Compound, Space group, System, Method, Remark, Result
Co1 Ge2 Rh1 V2 (100) surface, Pmn21, 7.4 Å slab, PBE, -, density of states within about 0.2 eV of the Fermi energy 0.970 states/eV per atom
S4 Sn1 Ti1, P2/m, -, vdW-DF-cx, -, density of states within about 0.2 eV of the Fermi energy 0.171 states/eV per atom
TaMoC2, P-6m2, "(11-20) surface, 5.9 Å film", LDA, -, density of states within about 0.2 eV of the Fermi energy 0.683 states/eV per atom
NaLiTi2O4, C2/m, "(010) surface, 5.8 Å film", LDA, -, density of states within about 0.2 eV of the Fermi energy 0.368 states/eV per atom
Ta1 V1 (100) surface, Cmmm, 8.0 Å slab, PBE, -, density of states within about 0.2 eV of the Fermi energy 1.137 states/eV per atom
alpha-MoB2, P6/mmm, "(11-20) surface, 10.6 Å film", LDA, -, density of states within about 0.2 eV of the Fermi energy 0.513 states/eV per atom
Re1 S6 Se2 W3, Cm, "2D sheet, 1L nanosheet", WC, -, density of states within about 0.2 eV of the Fermi energy 0.383 states/eV per atom
Mg1 Tl1 Y1, P-62m, -, r2SCAN, doubtful, density of states within about 0.2 eV of the Fermi energy 0.147 states/eV per atom
Hg2 La1, P6/mmm, -, PBEsol, -, density of states within about 0.2 eV of the Fermi energy 0.685 states/eV per atom; average v_F 5.563 10⁵ m/s
C1 Hf1 Si1 Ti1 (100) surface, Pmn21, 7.6 Å slab, PBEsol, -, density of states within about 0.2 eV of the Fermi energy 0.443 states/eV per atom
Mo1 W1 (100) surface, Cmmm, 11.0 Å slab, PBEsol, -, density of states within about 0.2 eV of the Fermi energy 0.872 states/eV per atom
Al2 Ba3 Si2 (100) surface, Immm, 10.6 Å slab, r2SCAN+rVV10, -, density of states within about 0.2 eV of the Fermi energy 0.854 states/eV per atom
K2PtCl6-type Rb2WCl6 (111) surface, -, 22.7 Å slab, r2SCAN+rVV10, -, density of states within about 0.2 eV of the Fermi energy 1.224 states/eV per atom
CoAgIr, Imm2, "(100) surface, 4.0 Å film", PBE, -, density of states within about 0.2 eV of the Fermi energy 1.573 states/eV per atom; largest local magnetic moment (spin contribution) 2.104 μB
Ge6 Nb1 Ta2 (001) surface, C222, 20.4 Å slab, PBE, -, density of states within about 0.2 eV of the Fermi energy 0.565 states/eV per atom
LaCuAl3, -, "(100) film, about 8 Å thick", optB86b-vdW, -, density of states within about 0.2 eV of the Fermi energy 0.633 states/eV per atom
Sc3CoC4, Immm, -, PBE, -, density of states within about 0.2 eV of the Fermi energy 0.380 states/eV per atom
TiCuAl2, P4/mmm, -, PBEsol, -, density of states within about 0.2 eV of the Fermi energy 0.550 states/eV per atom; average v_F 3.761 10⁵ m/s
TiS (titanium monosulphide), P-6m2, -, PBE, doubtful, density of states within about 0.2 eV of the Fermi energy 0.201 states/eV per atom
NbSi2, -, "(0001) film, about 9 Å thick", PBEsol, -, density of states within about 0.2 eV of the Fermi energy 0.774 states/eV per atom
CoI2 (cobalt diiodide), P-3m1, "2D sheet, layer count 2", LDA, -, density of states within about 0.2 eV of the Fermi energy 1.486 states/eV per atom; spin polarisation of the electronic states near the Fermi level 31.68 %; largest local magnetic moment (spin contribution) 1.112 μB
Bi1 Tl1 (110) surface, F-43m, 14.5 Å slab, r2SCAN+SOC, "doubtful: the cells may differ in a second way, such as a distortion that only some of them made, so their differences needn't come from the stated change", density of states within about 0.2 eV of the Fermi energy 0.175 states/eV per atom
La1 Mn1 Si1 (100) surface, P4/nmm, 10.0 Å slab, revPBE, -, density of states within about 0.2 eV of the Fermi energy 0.796 states/eV per atom; spin polarisation of the electronic states near the Fermi level -20.78 %; largest local magnetic moment (spin contribution) 2.174 μB
Mo1 Nb1 S6 W1, P1, "2D sheet, 1L nanosheet", PBE+D3(BJ), -, density of states within about 0.2 eV of the Fermi energy 0.424 states/eV per atom